Calculated properties

Formula, Space group, Case, Theory, Remark, Result
KLi₂PS₄ (100), I4̄2m, thickness t = 6.5 Å, DFT-PBEsol, doubtful: it includes the strain energy of another functional's geometry, surface energy σ 0.31 J m⁻²
TiRuNiAl (110), P4mm, thickness t = 4.3 Å, DFT-r2SCAN, doubtful: it includes the strain energy of another functional's geometry, surface energy σ 2.08 J m⁻²
Li₄Ta₃NbO₁₂, R3, -, DFT-HSE06, doubtful: it includes the strain energy of another functional's geometry, mixing energy relative to LiNbO₃ and LiTaO₃ in the R3c structure 1.684 meV per atom
In2ScAlN4, Cm, "(010) surface, 5.2 Å film", DFT-PBE, -, surface energy σ 1.40 J m⁻²
Al₂Cu, P3̄m1, -, DFT-PBEsol, -, unit-cell edge length a 2.854 angstrom; unit-cell edge length c 6.148 angstrom
vanadium disulfide, P6₃/mmc, "two-dimensional structure, 4-layer-thick film", PBE+D3(BJ), -, cleaving energy 0.59 J m⁻²
PtMoTe₄, P6̄m2, -, rev-vdW-DF2, -, unit-cell edge length a 3.648 angstrom; unit-cell edge length c 13.27 angstrom
NbZrN₂ (112̄0), P6̄m2, thickness t = 9.1 Å, PET-MAD-S 1.6 (machine-learned potential), -, surface energy σ 2.68 J m⁻²